- Cu₂Se₅Te₂ in C2/m, valence-band holes: r²SCAN+SOC (remark: The undoped crystal's own electrons and holes change the coefficient by 10 μV/K or more up to 10²¹ per cm³ at 300 K, up to 10²¹ at 600 K and up to 10²¹ at 900 K, and the second set's often at heavier doping and lower temperature too. Those values hang on the overlap, and on giving electrons and holes the same relaxation time. r2SCAN can close a real gap) Seebeck coefficient (1e+18 cm⁻³ doping, 600 K) 13 μV/K, Seebeck coefficient (1e+19 cm⁻³ doping, 600 K) 14 μV/K